Ra2ZnSeO6 (Fm-3m), on the lattice of Ra2ZnTeO6 by PET-MAD-S 1.6 (machine-learned potential) (remark: without LO-TO splitting) -> highest zone-center phonon frequency 485 cm⁻¹
AuK4RbP2 (R-3m) by r2SCAN meta-GGA -> lowest optical phonon at the zone centre (negative if imaginary) 45.13 cm⁻¹
LaNi5Al2 (I4/mmm) by SCAN -> calculated band gap 0.00 eV
GaAg3Sr (I4mm) by HSE06 hybrid DFT -> density of states within about 0.2 eV of the Fermi level 0.420 states/eV per atom